{"compound": "CaLa2N4Th(100) slab", "space_group": "I4/mmm", "system": "film 5.1 angstroms in thickness", "method": "PET-OMat-S (machine-learned potential)", "surface energy [J/m²]": 0.52}
{"compound": "Cd3S4Se2Zn3", "space_group": "P1", "method": "PET-OMat-S (machine-learned potential)", "shear modulus (Hill average) [GPa]": 22.16, "Young's modulus (Hill average) [GPa]": 58.58, "highest zone-centre vibration of the computed cell [cm⁻¹]": 294.6, "Poisson's ratio (Hill average)": 0.322, "longitudinal speed of sound in a polycrystal [km/s]": 4.245, "transverse speed of sound in a polycrystal [km/s]": 2.176}
{"compound": "MgTaN2", "space_group": "I41/amd", "method": "DFT (r2SCAN)", "lattice constant a [Å]": 4.288, "lattice constant c [Å]": 8.842, "density [g/cm³]": 9.530, "mean distance to the nearest neighbour [Å]": 2.144, "shortest distance between two atoms [Å]": 2.144}
{"compound": "PuH3", "space_group": "P63/mmc", "system": "La substituting for Pu, 1 in 6", "method": "PBEsol+SOC", "density of states within about 0.4 eV of the Fermi level [states/eV per atom]": 0.954, "net spin moment of the cell [μB]": 22.58, "largest spin moment on one atom [μB]": 4.432, "largest orbital moment on one atom, in size [μB]": 2.729}